1. Na2ThF6 (P-31m), neutral F-site vacancy, 27-atom cell: PBEsol0 calculated largest spacing between adjacent energy levels near the Fermi level 6.683 eV, calculated occupied-unoccupied gap 2.037 eV, net μ$_{spin}$ per cell 1 Bohr magnetons, largest on-site spin moment 0.229 Bohr magnetons
2. Rb$_2$Al$_2$Se$_3$S (P1): DFT (r2SCAN) harmonic average of the effective mass of holes over crystal directions 1.392 m_e, median optical transition energy E$_{med}$ 7.106 eV, mixing enthalpy with respect to C2/c RbAlS$_2$ and C2/c RbAlSe$_2$ 1.963 meV per atom
3. Au2ZnGa2 (P63/mmc), Cd substituting for Au, 1 in 12: DFT (r2SCAN) unit cell dimension a 4.049 Å, cell length c 13.22 Å, average bond length at the dopant site (8 nearest neighbors) 2.771 Å, change in average atomic volume 0.988 %
4. WCr$_4$(110) surface (I4/m), 13.7-Å-thick slab: hybrid DFT (HSE06) (remark: doubtful: it includes the strain energy of another functional's geometry) E$_{surf}$ 3.84 J/m2
5. Ni$_2$AgCuAl$_6$ (P3m1): DFT (PBEsol) mean atomic volume 14.7 A^3/atom
6. Fe$_5$B$_2$(100) surface (Cmmm), 7.2-Å-thick slab: SevenNet-0 (machine-learned potential) E$_{surf}$ 2.33 J/m2
7. Ti$_2$WSi$_2$(101) surface (P4/mbm), 10.6-Å-thick slab: DFT-LDA (remark: doubtful: it includes the strain energy of another functional's geometry) E$_{surf}$ 2.83 J/m2
8. NaN3 (R-3m), (10-10) surface, 8.4 Å film: DFT (PBEsol) conduction band minimum below the vacuum level 2.21 eV
9. Fe$_2$Al(110) surface (I4$_1$/amd), 7.6-Å-thick slab: hybrid DFT (HSE06) (remark: doubtful: it includes the strain energy of another functional's geometry) E$_{surf}$ 2.04 J/m2
10. LiZr$_3$ (I4/mmm), W$_{Li}$, site fraction 1/8: DFT (r2SCAN) electronic DOS in a window of about ±0.4 eV centered on the Fermi energy 1.055 states/eV per atom
11. WC-type TaN, Al$_{Ta}$, site fraction 1/18: DFT (r2SCAN) unit cell dimension a 2.932 Å, cell length c 2.875 Å, average bond length at the dopant site (6 nearest neighbors) 2.225 Å, change in average atomic volume -0.602 %
12. MgAgBi(110) surface (F$\bar{4}$3m), 16.4-Å-thick slab: r²SCAN+SOC electronic DOS in a window of about ±0.2 eV centered on the Fermi energy 0.143 states/eV per atom
13. InGa$_2$AlAs$_4$ (Pmm2), Al$_{In}$[0], 32-atom cell, μ$_i$ = μ$_i$(pure element): r²SCAN+D4 E$_{form}$ -0.54 eV
14. pyrite-type GeN2 (Pa-3), C substituting for N, 1 in 16: DFT (r2SCAN) calculated largest spacing between adjacent energy levels near the Fermi level 2.462 eV, calculated occupied-unoccupied gap 0.000 eV
15. cubic CdS (F$\bar{4}$3m): LAK calculated largest spacing between adjacent energy levels near the Fermi level 1.746 eV, calculated occupied-unoccupied gap 1.746 eV; vs experiment: band gap 2.42 eV (sphalerite, 298 K)
16. SrAsH (R3m), V$_{H}$[0], 48-atom simulation cell: hybrid DFT (HSE06) (remark: doubtful) net μ$_{spin}$ per cell 0.500 Bohr magnetons, largest on-site spin moment 0.298 Bohr magnetons
17. VNi$_2$Al (Fm$\bar{3}$m), Hg$_{Al}$, site fraction 1/8: DFT-LDA electronic DOS in a window of about ±0.4 eV centered on the Fermi energy 1.044 states/eV per atom
18. K$_2$Li$_2$HfSe$_4$ (C2/m): OFR2 (remark: doubtful) average electron effective mass 0.48 m_e
19. Ba2Pd6SiP (R-3m), neutral Ba interstitial, 30-atom cell, from the pure elements: DFT (PBEsol) E$_{form}$ 2.81 eV
20. Cu$_3$Ga$_3$Se$_2$Te$_4$ (Cc), V$_{Ga}$[0] (next to 3 Se and 1 Te), 24-atom simulation cell: hybrid DFT (HSE06) calculated largest spacing between adjacent energy levels near the Fermi level 1.191 eV, calculated occupied-unoccupied gap 0.000 eV
21. MgCdS$_2$ (P$\bar{4}$m2), Au$_{Mg}$, site fraction 1/8: DSH calculated occupied-unoccupied gap 1.743 eV, net μ$_{spin}$ per cell 1 Bohr magnetons, largest on-site spin moment 0.354 Bohr magnetons
22. FeSeO$_4$ (Pmn2$_1$), N$_{O}$ (site 1 of 3), 12.5% N substitution: hybrid DFT (HSE06) (remark: not the ground state; doubtful) calculated largest spacing between adjacent energy levels near the Fermi level 1.689 eV
23. Ta$_6$Mo, (10$\bar{1}$1)-oriented slab, ~8 Å slab cut parallel to {653} of the cubic parent structure, with V occupying the outermost Ta sites: HSE12s largest on-site spin moment 2.391 Bohr magnetons
24. FrK$_2$NbO$_4$(100) surface (I$\bar{4}$2m), 16.2-Å-thick slab: hybrid DFT (HSE06) calculated smallest valence-to-conduction band gap at the same k-point 4.304 eV
25. Ba2Pt2InSnGe4 (P4mm): hybrid DFT (HSE06) calculated band gap 0.00 eV
26. Cd$_2$ZnTe$_3$ (Cc): DFT (r2SCAN) unit cell dimension a 7.839 Å, cell parameter along the b axis 13.62 Å, cell length c 7.818 Å
27. Zr$_8$C$_5$N$_3$ (R$\bar{3}$m), P$_{C}$ (site 1 of 3), 10% P substitution: rMS-RPBEl electronic DOS in a window of about ±0.4 eV centered on the Fermi energy 0.244 states/eV per atom
28. MoRuAl$_4$(010) surface (Cmmm), 8.5-Å-thick slab: DFT (PBEsol) mean nearest-neighbour distance 2.551 Å, extent of the slab's atomic coordinates along the surface normal 6.718 Å, minimum nearest-neighbour distance 2.532 Å
29. Ti$_5$Pt$_5$Ge$_3$Si$_2$ (Imm2): optB88-vdW calculated largest spacing between adjacent energy levels near the Fermi level 0.912 eV, calculated occupied-unoccupied gap 0.912 eV
30. ScZr2InN (P4/mmm), neutral Zr vacancy, 30-atom cell: vdW-DF-cx electronic DOS in a window of about ±0.4 eV centered on the Fermi energy 0.569 states/eV per atom
31. Ag3Cu2Al2 (R3m): DFT (r2SCAN) electronic DOS in a window of about ±0.2 eV centered on the Fermi energy 0.274 states/eV per atom
32. BaCaCdAs$_2$(010) surface (Cmc2$_1$), 8.8-Å-thick slab: hybrid DFT (HSE06) ionization energy 2.72 eV